1. Sn3S4Se2 (C2/m): PET-MAD-S 1.6+D3(BJ) (machine-learned potential) bulk elastic modulus 37 GPa
2. Ca2AgAs (Fm-3m): PBEsol bulk elastic modulus 51 GPa
3. Al2NiCo2 (R3m): PBEsol bulk elastic modulus 183 GPa
4. HgSbP (P3m1): PET-OMAD-S (machine-learned potential) bulk elastic modulus 43 GPa
5. Ag3Cu5 (Cmmm): PBEsol bulk elastic modulus 145 GPa
6. NbPtS3Se (P3m1): HSE06+D3(BJ) bulk elastic modulus 64 GPa
7. Al3Pt2 (P-3m1): PBEsol bulk elastic modulus 167 GPa
8. Sn2Al3CuY3 (P-62m): HSE12s bulk elastic modulus 76 GPa
9. ordered CaMg0.5Zn1.5 (R-3m): PBEsol bulk elastic modulus 46 GPa
10. PbSrBa (F-43m): PET-OMAD-S (machine-learned potential) bulk elastic modulus 19 GPa
11. Cd2HgZnTe4 (Cm): PET-OMat-S (machine-learned potential) bulk elastic modulus 36 GPa
12. Cu2Si (R-3m): PBEsol bulk elastic modulus 142 GPa
13. WMoO5 (Amm2): PBEsol bulk elastic modulus 236 GPa
14. Pb2SnSiO8 (Cmmm): PET-OMAD-S (machine-learned potential) bulk elastic modulus 171 GPa
15. PdCoIn2 (Fm-3m): PBEsol bulk elastic modulus 137 GPa
16. BaBe2PAs (I4mm): SevenNet-0 (machine-learned potential) (remark: doubtful: it relaxed to a cell whose proportions differ from the given one's by over 8%) bulk elastic modulus 62 GPa
17. RbLi2PSe2S2 (Fmm2): PBEsol bulk elastic modulus 27 GPa
18. YNaSSe (R3m): PET-OMAD-S+D3(BJ) (machine-learned potential) bulk elastic modulus 49 GPa
19. TiNbSSe3 (P3m1): HSE06+D3(BJ) bulk elastic modulus 57 GPa
20. RhLaGe (P-6m2): PBEsol bulk elastic modulus 101 GPa
21. Ba3SrAg4Se6 (Cm): SevenNet-0 (machine-learned potential) bulk elastic modulus 38 GPa
22. Al2NiMo (Fm-3m): HSE06 bulk elastic modulus 170 GPa
23. TlMgSbCl6 (P312): PBEsol bulk elastic modulus 19 GPa
24. Rh4Ti (I4/m): PET-MAD-S 1.6 (machine-learned potential) bulk elastic modulus 211 GPa
25. SnAu2Sb (R-3m): PBEsol bulk elastic modulus 91 GPa
26. half-Heusler RuVSb: PET-OMat-S (machine-learned potential) bulk elastic modulus 156 GPa
27. NaKO6At2 (R3): PBEsol bulk elastic modulus 49 GPa
28. Sc3GaO (Pm-3m): PBEsol bulk elastic modulus 115 GPa
29. Al3As2Bi (Imm2): N12 bulk elastic modulus 62 GPa
30. Hf4AsGaN2 (P-6m2): PBEsol bulk elastic modulus 177 GPa
31. HgPAs (R3m): PET-OMat-S (machine-learned potential) (remark: doubtful: it relaxed to a cell whose proportions differ from the given one's by over 8%) bulk elastic modulus 15 GPa
32. Al3Pd2RuZr3 (P-62m): PBEsol bulk elastic modulus 147 GPa